DFT results

We ran r²SCAN-D4//ωB97X-D3(BJ) on the gas-phase dissociative electron attachment e⁻ + Ta(O)Me2 → Ta(O)Me⁻ + CH3 (remark: not checked against measurements) and found that its thermochemical reaction threshold ΔE(0 K) is 2.10 eV.
We ran r²SCAN on C49 HfSi2 [Cmcm] (remark: not checked against measurements) and found that its fraction of the Fermi surface area on open sheets is 80 % and its contribution of closed electron sheets to the total Fermi surface area is 20 %.
We ran ωB97M-V//r²SCAN+rVV10 on GaMe3 adsorbed on Si(100)-(2×1), with one H on each dimer atom (coverage 0.85 per nm², reacted: split into GaC2H6 (on Si) and CH3 (on Si), 1 Ga-C bond opened) (remark: not checked against measurements; other products may be lower) and found that its reactive adsorption energy relative to the gas-phase molecule (negative = exothermic) is -0.71 eV.
When C bound to a monovacancy in Mo [Im-3m, No. 229] (C in 5-fold Mo coordination) is calculated with r²SCAN+rVV10 on rescaled r²SCAN geometries (remark: not checked against measurements), the interstitial C–vacancy binding energy without zero-point correction (positive = attractive) is 1.72 eV and the trapping energy of interstitial carbon at the vacancy (positive if trapping is favourable, including r2SCAN zero-point energy) is 1.74 eV.
We ran r²SCAN+rVV10 on the reaction O-[C3H9Si]* + MoO2Cl2 → O-MoOCl2(O[C3H9Si])* at a full inhibitor layer of (dimethylamino)trimethylsilane (bound by SiMe3(NMe2) + H* → SiC3H9* + C2H7N; 2.0 per nm²), less one molecule per cell, on β-Si3N4(0001) slab carrying 6.0 OH and 6.0 NH surface groups per nm² (1.50 nm² periodic slab model) (remark: not checked against measurements; the slab has a lower form) and found that its reaction energy from the separated reactants to the adsorbed products is -0.45 eV.
When NH3 on H-terminated Si0.5Ge0.5(100)-(2×1), with one H per dimer atom (adsorbed without dissociation, 0.82/nm²) is calculated with RPA@PBEsol//r²SCAN+rVV10 (remark: not checked against measurements; one random arrangement of the alloy), the E_ads (negative for stable adsorption) is -0.19 eV.
When W(C6H6)(CO)3 in the solid state (molecular crystal, SG P21/m, 2 f.u./primitive cell) is calculated with rev-vdW-DF2 (remark: this method missed its lab check on differences between like compounds; probably too high, as the crystal has no thermal expansion or disorder; a very soft mode may overstate the entropy and pressure), the solid-to-vapor entropy change at 1 bar and 298 K is 199 J/(mol K).
We ran scalar-relativistic CCSD(T) on the palladium–lanthanum neutral-atom pair in isolation (most stable electronic state found, E = 0 for the dissociated atoms) (remark: not checked against measurements) and found that its potential energy of interaction with the atoms 1.2 Å apart is 99.97 eV, its potential energy of interaction with the atoms 1.3 Å apart is 61.47 eV, its potential energy of interaction with the atoms 1.4 Å apart is 37.41 eV, its potential energy of interaction with the atoms 1.5 Å apart is 22.16 eV, its potential energy of interaction with the atoms 1.6 Å apart is 12.33 eV and its potential energy of interaction with the atoms 1.8 Å apart is 2.010 eV.
When the gas-phase dissociative electron attachment e⁻ + RuCp2 → RuCp + Cp⁻ is calculated with ωB97M-V//ωB97X-D3(BJ) (remark: not checked against measurements), the thermochemical reaction threshold ΔE(0 K) is 4.07 eV.
When Rh2Si [Pnma, No. 62] (Si excess of 0.2 at.%) is calculated with PBEsol + dilute-defect thermodynamics (remark: the same calculation in r2SCAN missed its lab check on diffusion in compounds), the effective activation energy of Rh vacancy diffusion along the c axis at 300 °C (formation + migration) is 2.36 eV, the Arrhenius activation energy of D_c for the Si antisite-vacancy pair at 300 °C, including defect formation and migration is 1.71 eV, the apparent activation energy for diffusion parallel to c by the Rh interstitial mechanism at 300 °C, formation and migration energies combined is 5.77 eV and the apparent activation energy for diffusion parallel to c by the Si interstitial mechanism at 300 °C, formation and migration energies combined is 3.28 eV.
We ran transition-state theory on RPBE with r²SCAN+rVV10's prefactor on an individual molybdenum adatom on a two-monolayer pseudomorphic tantalum film on W(110) (remark: not checked against measurements; the added element's arrangement is assumed) and found that its rate constant k_hop(25 °C) per path, easiest direction is 11000 s⁻¹, its rate constant k_hop(100 °C) per path, easiest direction is 530000 s⁻¹, its rate constant k_hop(250 °C) per path, easiest direction is 4.4e+07 s⁻¹ and its rate constant k_hop(400 °C) per path, easiest direction is 5e+08 s⁻¹.
We ran HSE on H_i near the SiO2/GaN interface, both polar faces of GaN (3.9 Å into the amorphous SiO2 from interface 2, the N face, (000-1), of GaN against SiO2, bonded to 1 O at charge +1, bonded to 1 Ga at charge -1, Fermi level at the VBM of GaN, against H2 molecules) (remark: one site in one model; not checked against measurements) and found that its E^f (q = +1) is -2.94 eV.